Compound  Space group  Theory  Polycrystalline shear wave velocity [km/s]  Debye temperature from elastic constants [K]
HfNi₄Si₄TiZr  Imm2, orthorhombic  DFT (PBEsol)  3.943  548.2
In₃PbRu₂  Fmmm, orthorhombic  DFT (PBEsol)  2.361  282.8
AsCa₄P₃Pd₄  Fmm2, orthorhombic  PET-OMat-S (machine-learned potential)  2.199  267.4
Ag₂Cd₂Pt  Cm, monoclinic  PET-OMat-S (machine-learned potential)  1.466  186.7